| Compound | Case | Theory | Result |
|---|---|---|---|
| gaseous TaO2Br | name: bromodioxotantalum | ωB97X-D3(BJ) | Hirshfeld charge of the tantalum atom 0.95 e; Hirshfeld charge on each O atom -0.40 e; Hirshfeld charge of the bromine atom -0.14 e |
| gaseous TaCl2(OH)⁺ | doublet, cation of: dichloro(hydroxo)tantalum | ωB97X-D3(BJ) | Hirshfeld charge of the tantalum atom 0.92 e; Hirshfeld charge on each Cl atom 0.03 e; hydroxo ligand Hirshfeld charge q(OH) 0.02 e; Hirshfeld ρ_s(Ta) 0.98; unpaired spin population on each chlorine from Hirshfeld analysis 0.01; integrated spin density on the OH ligand (Hirshfeld partitioning) 0.01 |
| gaseous TaF2(NH2)⁺ | doublet, cation of: amidodifluorotantalum | ωB97X-D3(BJ) | Hirshfeld charge of the tantalum atom 1.14 e; Hirshfeld charge on each F atom -0.14 e; Hirshfeld charge of the amido ligand 0.13 e; Hirshfeld ρ_s(Ta) 0.99; unpaired spin population on each fluorine from Hirshfeld analysis 0.01; Hirshfeld spin population ρ_s(amido) -0.01 |
| gaseous Ta(tBu)F4 | name: (tert-butyl)tetrafluorotantalum | ωB97X-D3(BJ) | Hirshfeld charge of the tantalum atom 0.89 e; total Hirshfeld charge of the C(CH₃)₃ moiety 0.01 e; algebraically smallest Hirshfeld charge of an individual fluorine atom -0.23 e; highest net charge on an individual fluorine atom from Hirshfeld population analysis -0.22 e |
| gaseous Ta(NtBu)Cl3 | name: (tert-butylimido)trichlorotantalum | ωB97X-D3(BJ) | Hirshfeld charge of the tantalum atom 0.61 e; Hirshfeld charge on the NtBu ligand -0.15 e; Hirshfeld charge on each Cl atom -0.15 e |
| gaseous TaCl5(NHMe2) | name: pentachloro(dimethylamine)tantalum | ωB97X-D3(BJ) | Hirshfeld charge of the tantalum atom 0.56 e; algebraically smallest Hirshfeld charge of an individual chlorine atom -0.18 e; highest net charge on an individual chlorine atom from Hirshfeld population analysis -0.11 e; Hirshfeld charge on the dimethylamine ligand 0.23 e |
| gaseous TaCl4(NHMe) | name: tetrachloro(methylamido)tantalum | ωB97X-D3(BJ) | Hirshfeld charge of the tantalum atom 0.64 e; algebraically smallest Hirshfeld charge of an individual chlorine atom -0.18 e; highest net charge on an individual chlorine atom from Hirshfeld population analysis -0.14 e; Hirshfeld charge on the methylamido ligand -0.03 e |
| gaseous TaF5⁺ | doublet, cation of: tantalum pentafluoride | ωB97X-D3(BJ) | Hirshfeld charge of the tantalum atom 1.26 e; algebraically smallest Hirshfeld charge of an individual fluorine atom -0.11 e; highest net charge on an individual fluorine atom from Hirshfeld population analysis 0.18 e; Hirshfeld ρ_s(Ta) 0.01; lowest integrated spin density on a single F atom (Hirshfeld partitioning) 0.00; max. Hirshfeld spin on any one F atom 0.98 |